Simulation summary

α-Al2O3(0001), hydroxylated, 15.3 bridging OH groups/nm², reaction O-AlMeCl* + H2O → O-AlCl(OH)* + CH4 (co-reactant's ligand exchange; following O-H* + AlMe2Cl → O-AlMeCl* + CH4; the grafted Al is bonded to one O and two OH of the surface), 1.37 nm² simulation cell
functional: transition-state theory on r2SCAN+rVV10
remark: this method missed its lab check on barriers
log10(rate/s⁻¹) per free site from the gas at 1 Torr, 100 °C: 2.4
log10(rate/s⁻¹) per free site from the gas at 1 Torr, 200 °C: 2.3
log10(rate/s⁻¹) per free site from the gas at 1 Torr, 300 °C: 2.2
log10(rate/s⁻¹) per free site from the gas at 1 Torr, 400 °C: 2.2
log10 k (s⁻¹) for barrier crossing from the adsorbed state, 100 °C: 4.6
log10 k (s⁻¹) for barrier crossing from the adsorbed state, 200 °C: 6.1

HfZrO4 in Pc, Ar interstitial defect (Ar_{i}), chemically ordered alloy, most stable configuration on the diffusion path
functional: r2SCAN
remark: depends on the cell's size; a rival form or path lies close; not checked against measurements
Ω_rel at q = 0: 19.0 Å³

thermal ALD of Al3Ta on Al-terminated Al3Ta(110) from Ta((CH3)3CN)(N(CH3)2)3, then AlH(CH3)2, doses: 10 Pa for 2 s then 100 Pa for 10 s, with 5 s purges
functional: a mean-field microkinetic model on rev-vdW-DF2 (worse than guessing on published processes)
remark: this model missed its lab check; growth from the precursor alone may be false; the model has no sink for the precursor's carbon, so any that stays limits growth; some by-products' volatility is assumed; the cycles deposit an excess of the co-reactant's metal, off the film's composition, with solid Al4C3 favoured; the co-reactant alone keeps depositing its own metal
net growth per cycle of aluminum at a deposition temperature of 400 °C: 21000 atoms/nm²
net growth per cycle of tantalum at a deposition temperature of 400 °C: 3.1 atoms/nm²

bare Ru(0001) surface, reaction HfCp(NMe2)3 → Hf(C5H5)(NMe2)2* + NMe2* (HfCp(NMe2)3 = (cyclopentadienyl)tris(dimethylamido)hafnium) at a full inhibitor layer of methanesulfonic acid (bound by MeSO3H → CH3SO3* + ½ H2; 5.7 per nm²), supercell area 1.57 nm², p_gas = 10 Pa
functional: transition-state theory on optB88-vdW//r2SCAN+rVV10
remark: not checked against measurements; a structure isn't fully relaxed; an inhibitor lifts off the surface, over an unknown barrier; from a constrained structure, not a true saddle; includes a rearrangement of the surface; its electronic state is in doubt; the final products' energy is unknown; the inhibitors move aside, over an unknown barrier; with estimated vibrations
log10 of the net rate per site in s⁻¹ at 150 °C, ignoring competing reactions: -45.2
log10 of the net rate per site in s⁻¹ at 250 °C, ignoring competing reactions: -37.9
log10 of the net rate per site in s⁻¹ at 350 °C, ignoring competing reactions: -32.9